Calculated properties

When the (001) surface of ZnAl2SeS3 (Pnma) is calculated with r2SCAN+rVV10, the ionization potential is 6.27 eV. We ran r²SCAN on the (110) surface of farringtonite Mg3(PO4)2 (P21/c) and found that its ionization potential is 7.23 eV. When the (110) surface of CrWO4 (P21/c) is calculated with r2SCAN+U, the ionization potential is 5.26 eV. We ran r²SCAN on the (001) face of KNaGe2O5 (P21/c) and found that its ionization potential is 4.77 eV. When the (110) surface of In2SeS (Pmn21) is calculated with r2SCAN+rVV10, the ionization potential is 5.59 eV. When the (0001) face of NaLaTe2 (R-3m) is calculated with r2SCAN+rVV10, the ionization potential is 3.90 eV. We ran r²SCAN on the (0001) face of KSc3O5 (P-6m2) and found that its ionization potential is 1.57 eV. When the (0001) face of Cu2SiO3 (P-3) is calculated with r²SCAN, the ionization potential is 5.46 eV. When the (101) face of MgGaAlSnN4 (P-421c) is calculated with r²SCAN, the ionization potential is 5.03 eV. We ran r²SCAN on the (110) surface of Zr2NbO2N3 (Cmcm) and found that its ionization potential is 5.78 eV. We ran r²SCAN on the (101) face of Li2Ba2AsP (Pmmn) and found that its ionization potential is 3.18 eV. We ran r²SCAN on the (121) surface of ScTiO3 (Pnma) and found that its ionization potential is 3.45 eV. When the (021) face of Ga2Ti2O7 (C2/c) is calculated with r²SCAN, the ionization potential is 7.98 eV. When the (110) surface of Cs4PdTe2Cl2 (Cmmm) is calculated with r2SCAN+rVV10, the ionization potential is 3.72 eV. We ran r2SCAN+rVV10 on the (0001) face of CaPTe3 (R-3) and found that its ionization potential is 6.05 eV. When the (20-1) face of Li8Ca5MgSi4N12 (P2/m) is calculated with r²SCAN, the ionization potential is 3.28 eV. When the (10-2) face of La2IrO6 (P21/c) is calculated with r²SCAN, the ionization potential is 6.05 eV. We ran r²SCAN on the (101) face of CsInO2 (I-42d) and found that its ionization potential is 3.48 eV. When the (132) face of KCuTiSe2S (Cmcm) is calculated with r²SCAN, the ionization potential is 4.86 eV. When the (10-10) face of La3AgSnS7 (P63) is calculated with r²SCAN, the ionization potential is 5.81 eV. We ran r²SCAN on the (110) face of La3Y2Al3O12 (Ia-3d) and found that its ionization potential is 4.16 eV. We ran r²SCAN on the (20-1) surface of Sn3GeO8 (P2/m) and found that its ionization potential is 7.79 eV. We ran r2SCAN+D4 on the (0001) face of tungsten sulfide selenide (WSeS) (P-3m1) and found that its ionization potential is 5.80 eV. We ran r2SCAN+U on the (010) face of Al3VO6 (Pna21) and found that its ionization potential is 6.30 eV.